First-principles data

Task: estimate the r2SCAN result for ScHfP₂ [R3̄m].
Answer: a-axis length 3.715 Å, lattice parameter c 18.31 Å, ρ 6.499 g/cm^3, mean distance to the closest neighbouring atom 2.627 Å and min. internuclear distance 2.623 Å

Q: What does r2SCAN give for Fe(Co) in CuCoSnS₄ [Imma] (1 out of 4)?
A: The a-axis length is 7.008 Å, the b is 7.157 Å, the lattice parameter c is 9.993 Å, the ⟨d⟩ from the doped site to its 6 NNs is 2.354 Å and the volumetric strain based on volume per atom is 0.412 %.

Task: estimate the PBEsol result for MnCu₄ZnAl₂ [P4/mmm].
Answer: a-axis length 3.908 Å and lattice parameter c 6.547 Å

Q: What does r2SCAN give for Y₂CrAgC [P4/mmm]?
A: The a-axis length is 5.023 Å and the lattice parameter c is 3.889 Å.

Task: estimate the PBEsol result for CuSnSbSe₃ [P2₁/m].
Answer: a-axis length 8.245 Å, b 3.993 Å, lattice parameter c 8.829 Å, ρ 6.290 g/cm^3, mean distance to the closest neighbouring atom 2.665 Å and angle β between the conventional lattice vectors a and c 100.7 degrees

Q: What does r2SCAN give for Zr(W) in WGe₂ [I4/mmm] (1 out of 9)?
A: The a-axis length is 3.341 Å, the lattice parameter c is 8.257 Å, the ⟨d⟩ from the doped site to its 10 NNs is 2.774 Å and the volumetric strain based on volume per atom is 2.017 %.

Task: estimate the r2SCAN result for Ti7As2S2 [Imm2].
Answer: a-axis length 3.357 Å, b 12.97 Å and lattice parameter c 7.733 Å

Task: estimate the r2SCAN result for B(Si) (site 1 of 2) in MgZnSiO₄ [Cm] (1 out of 4).
Answer: a-axis length 10.05 Å, b 5.985 Å, lattice parameter c 7.113 Å, ⟨d⟩ from the doped site to its 4 NNs 1.637 Å and volumetric strain based on volume per atom -1.299 %

Q: What does r2SCAN give for Co substituting for Cu in Cu [Fm-3m] (12.5% Co)?
A: The a-axis length is 3.587 Å, the ⟨d⟩ from the doped site to its 12 NNs is 2.536 Å and the volumetric strain based on volume per atom is 0.609 %.

Task: estimate the PBEsol result for CaCuBi [P6₃mc].
Answer: a-axis length 4.590 Å and lattice parameter c 7.543 Å

Q: What does r2SCAN give for Al(Cu) in L12 AuCu₃ [Pm3̄m] (1 out of 24)?
A: The a-axis length is 3.742 Å, the ⟨d⟩ from the doped site to its 12 NNs is 2.656 Å and the volumetric strain based on volume per atom is 0.451 %.

Q: What does r2SCAN give for GaAl₇P₃As₅ [Pm]?
A: The a-axis length is 9.694 Å, the b is 3.961 Å and the lattice parameter c is 9.698 Å.

Q: What does r2SCAN give for Ga(Si) (next to 3 Ge and 1 Si) in Ge₃Si [C2] (1 out of 6)?
A: The a-axis length is 8.357 Å, the b is 8.351 Å, the lattice parameter c is 6.975 Å, the ⟨d⟩ from the doped site to its 4 NNs is 2.479 Å and the volumetric strain based on volume per atom is 0.630 %.

Q: What does HSE06 give for Ga substituting for Si in Zn3Si3WO12 [R3] (1 in 6)?
A: The a-axis length is 10.99 Å, the lattice parameter c is 7.462 Å, the ⟨d⟩ from the doped site to its 4 NNs is 1.842 Å and the volumetric strain based on volume per atom is 1.909 %.

Task: estimate the r2SCAN result for As substituting for Ge (site 6 of 8) in SnGe2 [Cm] (1 in 24).
Answer: a-axis length 15.71 Å, b 4.243 Å, lattice parameter c 10.04 Å, ⟨d⟩ from the doped site to its 4 NNs 2.563 Å and volumetric strain based on volume per atom 0.485 %

Task: estimate the r²SCAN+D3(BJ) result for Bi substituting for Se (site 5 of 8) in Ga3AlSe4 [P3m1] (1 in 24).
Answer: a-axis length 3.776 Å, lattice parameter c 32.17 Å, ⟨d⟩ from the doped site to its 3 NNs 2.656 Å and volumetric strain based on volume per atom 0.908 %

Q: What does r2SCAN give for Ti(Hf) in HfFeZn₄ [F4̄3m] (1 out of 4)?
A: The a-axis length is 6.910 Å, the ⟨d⟩ from the doped site to its 16 NNs is 2.876 Å and the volumetric strain based on volume per atom is -1.142 %.

Task: estimate the r²SCAN+rVV10 result for Bi(Mo) in epsilon-MoO₃ (1 out of 8).
Answer: a-axis length 3.897 Å, b 3.728 Å, lattice parameter c 7.108 Å, ⟨d⟩ from the doped site to its 4 NNs 2.043 Å and volumetric strain based on volume per atom 1.501 %

Q: What does r2SCAN give for CaY₂Pd [P4/mmm]?
A: The a-axis length is 3.577 Å and the lattice parameter c is 9.264 Å.

Task: estimate the r2SCAN result for Al(Ge) in Ni₅GeSi [P4/mmm] (1 out of 4).
Answer: a-axis length 3.619 Å, lattice parameter c 6.129 Å, ⟨d⟩ from the doped site to its 12 NNs 2.515 Å and volumetric strain based on volume per atom -0.043 %

Task: estimate the r2SCAN result for Hf(Ti) in TiSi₂C₃ [P3m1] (1 out of 9).
Answer: a-axis length 3.154 Å, lattice parameter c 7.895 Å, ⟨d⟩ from the doped site to its 4 NNs 2.106 Å and volumetric strain based on volume per atom 0.848 %

Q: What does r2SCAN give for Sc₆MnBi₂ [P6̄2m]?
A: The a-axis length is 7.706 Å and the lattice parameter c is 3.998 Å.

Q: What does r2SCAN give for a 2D slab of CoTeI?
A: The a-axis length is 3.778 Å, the b is 5.060 Å and the thickness between the outermost atoms is 5.882 Å.

Task: estimate the r2SCAN result for Fe(Ni) (next to 6 Co and 6 Ni) in Co₂Pt₂Ni₃ [R3̄m] (doped with 8.33% iron).
Answer: a-axis length 2.619 Å, lattice parameter c 43.76 Å and volumetric strain based on volume per atom 0.340 %